First-principles data

[DFT (r2SCAN)] amorphous In-Ga-Zn oxide (In:Ga:Zn = 3:1:2), O atom (neighbours Ga at 1.87 Å (which has 4 O), In at 2.21 Å (5 O), In at 2.34 Å (5 O), In at 2.52 Å (6 O); 2.53 Å from the defect) at an O vacancy holding one H (charge +1; as H on metal; the missing O was bonded to 2 In, 1 Ga and 1 Zn; nearest metals Zn at 2.0 Å, In at 2.1 Å, Ga at 2.3 Å, In at 2.5 Å and Zn at 3.2 Å) (remark: not checked against measurements; a learned potential made the glass; without the cell's charged background, about 0.2 eV higher per unit of positive charge; with the core hole its sign may differ): O 1s binding energy shift in the initial-state approximation, relative to the O mean in the pristine film = 0.53 eV, change in the atom's initial-state O 1s binding energy on introducing the defect = 0.57 eV
[transition-state theory on rev-vdW-DF2//r2SCAN+rVV10] Ge(001) 2×1 surface without co-adsorbates, reaction BH2* → BH* + H* (decomposition of an adsorbed fragment; the group's H moves to a surface Ge atom that is two bonds from its site, and its B atom bonds to a surface Sn atom that is bonded to its site) at the two atoms of one dimer (Ge-BH2 and Sn-H), 2.56 nm² surface cell (remark: r2SCAN+rVV10 missed its lab check on barriers; the surface rearranged as it relaxed): log k (base 10, s⁻¹), 300 °C = -0.5, log k (base 10, s⁻¹), 400 °C = 1.6, log k (base 10, s⁻¹), 500 °C = 3.1
[HSE06 on r2SCAN+rVV10 geometries] polar orthorhombic (Pca21) Hf₀.₅Zr₀.₅O₂ with Ca on 3.12% of the cation sites and compensating vacancies on 1.56% of the O sites, (001) film, equibiaxial strain -3%, one SQS realization, cell contents Zr₁₆Hf₁₅CaO₆₃ (remark: not checked against measurements): theoretical Eg (counting any defect levels) = 5.19 eV
[HSE06+D3(BJ)//r2SCAN+rVV10] Ir_2 cluster on α-cristobalite SiO₂(101) with 4.9 Si-CH₃ groups per nm², lowest-energy isomer identified, without surface reaction (remark: the same calculation in r2SCAN+rVV10 missed its lab check; rests on an intact structure that is metastable against reacting with the surface): binding energy per atom relative to isolated adatoms (positive = bound) = 1.74 eV, energy cost of splitting off one atom as an isolated adatom = 3.48 eV, binding energy per atom relative to free atoms (positive = bound) = 2.31 eV
[RPBE//rev-vdW-DF2] reaction AlH(iPr-amd)* → Al(iPr-amd)* + H* on Co(0001), iPr-amd: N,N'-diisopropylacetamidinate: Ea from the adsorbed reactant = 0.20 eV
[HSE06 on r2SCAN geometries] amorphous In-Ga-Zn oxide (In:Ga:Zn = 1:1:2), Ga atom (bonded to 4 O; 3.83 Å from the defect) at an O vacancy (charge 0; the missing O was bonded to 1 Ga and 3 Zn; nearest metals Ga at 1.4 Å, Zn at 1.7 Å, Zn at 2.0 Å, Zn at 2.2 Å and In at 2.9 Å) (remark: such values missed their lab check; a learned potential made the glass): nuclear quadrupole coupling constant C_Q of ⁷¹Ga = -14.3 MHz
[HSE06 on r2SCAN geometries] Ta₂C (P3̄m1, #164), Ag diffusing interstitially (remark: not checked against measurements; a lower, disordered structure isn't counted; a hybrid on so coarse a k-mesh is unreliable in a metal): activation energy for migration within the (001) plane = 2.89 eV
[DFT (r2SCAN)] a-InGaZnO₄ (low density, 4.75 g/cc), 10 O atoms (those within 4 Å of the defect) at an O vacancy (charge 0; the missing O was bonded to 1 In, 1 Ga and 1 Zn; nearest metals Ga at 1.5 Å, In at 1.9 Å, Zn at 2.2 Å, Ga at 3.3 Å and Ga at 3.4 Å) (remark: not checked against measurements; a learned potential made the glass): initial-state ⟨EB(defect) − EB(no defect)⟩ for the O 1s level of the same atoms = 0.06 eV